## Cu$_{8}$CaBaAs$_{4}$ (C2/m), cell parameters taken from BaCaCu$_{8}$P$_{4}$
PBEsol results
density of states within about 0.4 eV of the Fermi level: 0.340 states/eV per atom